DFT results

Si, indium–carbon defect pair (In(Si)–C(i)), charge 0, spin 1/2, about Cs symmetry, nucleus: In with 5 Si at 2.54 to 3.02 Å, part of the defect, 3.92 Å from the atom with the most spin
functional: DD-PBE0 on HSE06 geometries
remark: sensitive to the k-mesh
local spin population from Voronoi analysis: 0.000 electrons